formula & system & method & remark & result \\
\hline
W-site Si in free-standing 2H-WSe$_2$ single layer & - & rev-vdW-DF2 & a lower bound, as the guest's own compounds aren't counted; not checked against measurements & energy of formation when neutral, tungsten-rich, taking silicon from its diamond-structure crystal 3.46 eV; energy of formation when neutral, selenium-rich, taking silicon from its diamond-structure crystal 1.98 eV \\
rutile GeO$_2$ & Ti$_{Ge}$ defect, most stable configuration of each charge state & HSE & the supercell may bias an open shell's anisotropy; not checked against measurements & defect level E(0/-1) − E$_v$, hydrostatic strain with ΔV/V₀ = -1.5% 3.659 eV; defect level E(0/-1) − E$_v$, hydrostatic strain with ΔV/V₀ = +1.5% 3.531 eV; defect level E(0/-1) − E$_v$, (001) biaxial strain of -2% 3.666 eV; defect level E(0/-1) − E$_v$, (001) biaxial strain of +2% 3.561 eV; ε(0/-1) − E$_{VBM}$ under [100] uniaxial stress at -1% strain 3.608 eV; ε(0/-1) − E$_{VBM}$ under [100] uniaxial stress at +1% strain 3.594 eV \\
surface reaction W(CH$_3$)$_6$_ads → W(CH$_3$)$_5$_ads + CH$_3$_ads on tetragonal WSi$_2$(112), Si termination & - & harmonic transition-state theory on optB88-vdW//rev-vdW-DF2 & the same calculation in rev-vdW-DF2 missed its lab check on barriers & log10(k$_1$/s⁻¹), forward step, T = 200 °C 11.1; log10(k$_1$/s⁻¹), forward step, T = 300 °C 11.4; log10(k$_1$/s⁻¹), forward step, T = 400 °C 11.6; log10(k$_{rev}$/s⁻¹) at 300 °C, per site at unit coverages -2.4; log₁₀ of the surface reaction probability per collision from the gas phase at 300 °C -0.1 \\
TiF* → Ti* + F* on the Si-terminated C49-TiSi$_2$(021) surface (a < c < b) & - & r²SCAN+rVV10//rev-vdW-DF2 & this method puts whole depositions too far uphill & energy of reaction with all species adsorbed separately 0.84 eV \\
dissociation of adsorbed AlH(CH$_3$)$_2$Cl into adsorbed AlH(CH$_3$)$_2$ and Cl on the Al/Co-terminated CoAl(110) surface & - & harmonic transition-state theory on r²SCAN+rVV10//rev-vdW-DF2 & the same calculation in rev-vdW-DF2 missed its lab check on barriers; no saddle, as the path falls straight to the products; the slab's lower magnetic state isn't used; further bonds break past the saddle & log10(k$_1$/s⁻¹), forward step, T = 200 °C 13.0; log10(k$_1$/s⁻¹), forward step, T = 300 °C 13.1; log10(k$_1$/s⁻¹), forward step, T = 400 °C 13.1; log10(k$_{rev}$/s⁻¹) at 300 °C, per site at unit coverages 8.1 \\
underdense amorphous InGaZnO$_4$ of density 4.75 g/cm³ & O atom (bonded to 1 In and 3 Zn; 3.86 Å from the defect) at interstitial H (charge -1; as a hydroxyl; nearest metals Zn at 2.4 Å, In at 2.5 Å, Zn at 2.5 Å, Zn at 2.9 Å and Ga at 3.1 Å) & r²SCAN & such values missed their lab check; a learned potential made the glass; metals trap two of the electrons, and in HSE06 such forms are almost never as stable as charge +1 & ¹⁷O quadrupole coupling C_Q (eQV_zz/h) -3.63 MHz; η (EFG) 0.62 \\
the gas-phase dissociation PH(SiH3)⁺ (rearranged) → PH + SiH3⁺ & - & ωB97M-V//ωB97X-D3(BJ) & not checked against measurements & dissociation energy at 0 K 3.22 eV \\
SiHI$_2$* → SiI$_2$* + H* on Mo(111) & - & harmonic transition-state theory on rev-vdW-DF2 & this method missed its lab check on barriers; the path may rise further; only an estimate, as no saddle converged; further bonds break past the saddle & log10(k$_1$/s⁻¹), forward step, T = 200 °C 12.1; log10(k$_1$/s⁻¹), forward step, T = 300 °C 12.1; log10(k$_1$/s⁻¹), forward step, T = 400 °C 12.1; log10(k$_{rev}$/s⁻¹) at 300 °C, per site at unit coverages 8.0 \\